Simulation summary

Experimentally, WO3 (P21/c) has a band gap of 2.8 eV (n-type). Calculations on WO3 (space group Im-3) with DFT-HSE06 yield a calculated band gap of 2.07 eV. With r2SCAN+U, we obtain for monoclinic NiSnSbO6 (space group C2/c) a mean electron effective mass of 7.60 electron masses.